Calculated properties

CsTlO2 (space group C2/m) by hybrid DFT (HSE06) => calculated band gap 2.15 eV
A15 Mo3Al (space group Pm-3n), silver-for-molybdenum substitution (Ag_Mo), 1 in 24 by r2SCAN+SOC => density of states within about 0.4 eV of the Fermi level 0.516 states/eV per atom